Simulation summary

hexagonal Mn₄BAs₂ (space group #189) was studied in DFT-PBE, where its largest local spin magnetic moment μ_spin equals 2.750 μB.